rock-salt scandium nitride in Fm-3m was studied in DFT (r2SCAN), where its elastic shear modulus equals 169 GPa and its E equals 401 GPa.
Within DFT (r2SCAN), CuNi2Mn3(PO4)6 in R3 (remark: the magnetic order is undecided) is found to have a largest atomic magnetic moment of 2.50 Bohr magnetons, a J_s of 0.12 T and a ferromagnetic stabilization energy relative to the lowest competing magnetic order of -7 meV per magnetic atom.
Within DFT (r2SCAN), Ba₃SeO₆ in C2/m is found to have a mass per unit volume of 6.15 g cm⁻³, an energy relative to the most stable decomposition products of 2 meV per atom and a crystal binding energy relative to isolated atoms of 4.79 eV/atom.
Sc₄AsTe₃ in Cmmm was studied in r²SCAN+rVV10, where its mass per unit volume equals 5.50 g cm⁻³, its energy relative to the most stable decomposition products equals 49 meV per atom, its crystal binding energy relative to isolated atoms equals 4.82 eV/atom and its DOS at E_F equals 0.54 per eV per atom.
chalcopyrite BeSnAs₂ (gap: own, wavelength: 2000, thickness: 500) was studied in r²SCAN with independent particles and r²SCANh's gap, at long wavelengths, where its static refractive index in the independent-particle approximation equals 3.255 and its zero-frequency birefringence at the independent-particle level equals 0.141.
Ca3Rh4Ge4 in I-43m was studied in Meep, on r²SCAN, where its 365 nm extinction ratio as a wire-grid polarizer equals 18.6 dB and its TM transmittance of the wire-grid polarizer at 365 nm equals 64 %.
Within G0W0 with spin-orbit coupling, BiSc₃(BO₃)₄ in R32 is found to have a computed energy gap of 5.2 eV.
Within the Bethe-Salpeter equation for an X-ray absorption spectrum (on r²SCAN's bands), anti-K2NiF4-type Ca₄P₂O is found to have a BSE absorption cross-section at the first O K-edge peak of 2.10 Mb.
AgReO4 in I41/a was studied in DFT (r2SCAN), where its formation enthalpy equals -1.4 eV/atom. When AgReO4 (I41/a) is measured, the formation enthalpy is -736.38 kJ/mol.
Ti₄In₃ in P6₃/m was studied in DFT (r2SCAN), where its formation enthalpy equals -0.2 eV/atom.
Hg2GeSiAs4 in I-4 was studied in DFT (r2SCAN), where its luminous transmittance in daylight (10 nm film) equals 31 %, its Q_LSP (−ε′/ε″) at 633 nm equals 0.00, its R at 633 nm equals 45 %, its reflectance difference between polarizations at 633 nm equals 6 points and its CIELAB a* − b* equals 9.7.
Ti₂SnO₆ in P4₂/mnm was studied in DFT (r2SCAN), where its ε_∞ equals 5.83.
Nd₂Y in R-3m was studied in DFT (r2SCAN) (remark: 4f moments left out), where its total magnetic moment per atom equals 0.0 Bohr magnetons per atom.
Zr₂CuSb₃ in P-4m2 was studied in DFT (r2SCAN), where its total magnetic moment per atom equals 0.0 Bohr magnetons per atom.
A (01-15)-oriented surface of takedaite (calcium orthoborate) was studied in DFT (r2SCAN), where its surface energy σ equals 0.9 J/m^2.
CdAlSbS in Pmn2₁ (temperature: 300) was studied in r²SCAN+rVV10, where its c-axis phonon thermal conductivity κ_ph at T = 300 K (Boltzmann transport equation, r²SCAN meta-GGA) equals 8.24 W/(m K).
ZnMnSnO₄ in P4₁22 was studied in hybrid DFT (HSE06), where its computed smallest direct band-gap energy E_g,dir equals 1.84 eV.
Within DFT (r2SCAN), AgCuCdGeSe₄ in I-4 is found to have an elastic shear modulus of 19 GPa and an E of 51 GPa.
Within r²SCAN+rVV10, KGaPH in P3m1 is found to have a total magnetic moment per atom of 0.0 Bohr magnetons per atom.
ditantalum silicide (Ta₂Si) in I4/mcm was studied in Ziman's formula (on r²SCAN's electron-phonon coupling, with PBEsol's spin-orbit correction), where its temperature coefficient of the phonon-limited resistivity at 300 K (r2SCAN, with any spin-orbit correction) equals 0.363 % per K.
YCu₄Zn₂ in I4/mmm was studied in G₀W₀@r²SCAN, where its G0W0 electron lifetime at 2 eV equals 7.6 fs, its λ_IMFP of electrons at an energy of 2 eV (G0W0) equals 3.6 nm, its λ_IMFP of electrons at an energy of 5 eV (G0W0) equals 1.3 nm, its G0W0 hole lifetime at 2 eV equals 12.2 fs and its inelastic mean free path (IMFP) of 2 eV holes from G₀W₀ equals 2.6 nm.
Within DFT (r2SCAN), Sr₄MgIn₃ in R-3m is found to have a spin polarization P of the electric current (P < 0 for minority spin) of 0.00 %, a min. plasma freq. over all directions of 3.91 eV, a plasma frequency maximized over polarization directions of 3.96 eV, a product of bulk resistivity and electron mean free path of 22.2 10⁻¹⁶ Ω m², a ρ_0λ along the optimal transport axis of 21.2 10⁻¹⁶ Ω m² and a highest ρλ among the transport axes of 22.7 10⁻¹⁶ Ω m².
α-quartz SiO2 in P3221 (gap: HSE06) was studied in the Bethe-Salpeter equation (on r²SCAN's bands, from HSE06's gap), where its excitation energy of the lowest bright exciton (using the HSE06 band gap) equals 7.89 eV.
Within DFT (r2SCAN), Mn₂Cr₃O₁₂ in P2₁/c is found to have a cell volume per atom of 14 Å3/atom.
Within DFT (r2SCAN), Co7Ga3 in C2/m is found to have a mass per unit volume of 8.93 g cm⁻³, an energy relative to the most stable decomposition products of 4 meV per atom, a crystal binding energy relative to isolated atoms of 4.27 eV/atom and a DOS at E_F of 0.48 per eV per atom.
Al2GeSe in I-42d (carriers: holes) was studied in HSE06 with spin-orbit coupling where it matters, averaged at 300 K, over all directions, where its average effective mass of holes with the HSE06 hybrid functional equals 0.63 m0.
BeZnSn₂Sb₄ in I-4 was studied in DFT (r2SCAN), where its aa component of the lattice thermal conductivity tensor at 300 K (BTE with r2SCAN force constants) equals 14.73 W/(m K), its b-axis lattice thermal conductivity at 300 K from the Boltzmann transport equation with r2SCAN equals 14.73 W/(m K), its c-axis phonon thermal conductivity κ_ph at T = 300 K (Boltzmann transport equation, r²SCAN meta-GGA) equals 13.29 W/(m K), its Λ_50 at 300 K (phonon BTE, r2SCAN) equals 296.3 nm, its isotropic average of the lattice thermal conductivity tensor at 300 K without isotopic disorder (phonon Boltzmann equation, r2SCAN meta-GGA) equals 14.63 W/(m K) and its 4-phonon to total scattering rate ratio for heat-carrying modes (phonon BTE, r2SCAN, 300 K) equals 9.8 %.
Within DFT (r2SCAN), AgCdGaS3 in Cm is found to have an aa component of the lattice thermal conductivity tensor at 300 K (BTE with r2SCAN force constants) of 1.24 W/(m K), a b-axis lattice thermal conductivity at 300 K from the Boltzmann transport equation with r2SCAN of 1.96 W/(m K), a c-axis phonon thermal conductivity κ_ph at T = 300 K (Boltzmann transport equation, r²SCAN meta-GGA) of 1.33 W/(m K), a Λ_50 at 300 K (phonon BTE, r2SCAN) of 26.1 nm, an isotropic average of the lattice thermal conductivity tensor at 300 K without isotopic disorder (phonon Boltzmann equation, r2SCAN meta-GGA) of 1.54 W/(m K) and a 4-phonon to total scattering rate ratio for heat-carrying modes (phonon BTE, r2SCAN, 300 K) of 30.0 %.
Within r²SCAN+rVV10, copper(I) sulfate (Cu₂SO₄) in Fddd is found to have a bulk modulus K of 72 GPa.
Within r²SCAN+rVV10, a (01-12)-oriented surface of Sb₂AsTe in R-3m is found to have a surface energy σ of 0.3 J/m^2.
Ba3Au2Sn3 in Cmcm was studied in DFT (r2SCAN), where its elastic shear modulus equals 16 GPa and its E equals 42 GPa.
Within DFT (r2SCAN), BaMgZn₂ in Pnma is found to have a mass per unit volume of 4.51 g cm⁻³, an energy relative to the most stable decomposition products of 31 meV per atom, a crystal binding energy relative to isolated atoms of 1.84 eV/atom and a DOS at E_F of 0.49 per eV per atom.